r2SCAN+U predicts that Mg₂Ni₃O₈ (C2/m, #12) has a net moment of 0.00 μB/atom. r2SCAN predicts that Cs₂LiLuF₆ (Fm-3m, #225) has a net moment of 0.00 μB/atom. PBE predicts that MnGa₂ (P4/mmm, #123) has a net moment of 0.00 μB/atom. r2SCAN+D4 predicts that (PI3)(NH3) (Cm) has a net moment of 0.00 μB/atom. r2SCAN predicts that Rb₂K₂OsO₄ (C2/m, #12) has a net moment of 0.00 μB/atom. r2SCAN gives LuCuIn (P-62m, #189) a net moment of 0.00 μB/atom. PBE0 predicts that Ba₅Pb₁₁F₃₂ (Pm, #6) has a net moment of 0.00 μB/atom. PBE gives YAu₃ (P6₃/mmc, #194) a net moment of 0.00 μB/atom. r2SCANh gives Mg₃ZnSe₄ (P-43m, #215) a net moment of 0.00 μB/atom. r2SCAN+U predicts that KFeMoO₅ (Ima2, #46) has a net moment of 0.00 μB/atom. r2SCAN predicts that K2NaAgTe2 (P-4m2) has a net moment of 0.00 μB/atom. PBE predicts that Ta₅BAs₃ (P6₃/mcm, #193) has a net moment of 0.00 μB/atom. r2SCAN predicts that Fe₃Ir (R-3m, #166) has a net moment of 2.38 μB/atom. PBE gives RbSnAs (P6₃mc, #186) a net moment of 0.00 μB/atom. r2SCAN+rVV10 gives Cs₂ZnCo₂Te₄ (P4₂/nnm, #134) a net moment of 0.00 μB/atom. r2SCAN+U gives LuCoO₃ (P-3m1, #164) (remark: the magnetic order is undecided) a net moment of 0.00 μB/atom. r2SCAN+U+rVV10 predicts that KMnF₄ (P-1, #2) (remark: the magnetic order is undecided) has a net moment of 0.67 μB/atom. r2SCAN+rVV10 gives La₃SbO₃F₃ (R3m, #160) a net moment of 0.00 μB/atom. PBE gives TeSeO₄ (Ima2, #46) a net moment of 0.00 μB/atom. r2SCAN predicts that Li₂IrAuZn₂ (P-3m1, #164) has a net moment of 0.00 μB/atom. r2SCAN predicts that Ba₂PbWO₆ (I4/m, #87) has a net moment of 0.00 μB/atom. r2SCAN+rVV10 gives RbMn₂Zn₂As₃ (P4mm, #99) a net moment of 0.00 μB/atom. r2SCAN+U gives NaAg2MoF6 (Fm-3m) (remark: the magnetic order is undecided) a net moment of 0.30 μB/atom. r2SCAN+D4 predicts that SiI₃ (R-3, #148) has a net moment of 0.00 μB/atom.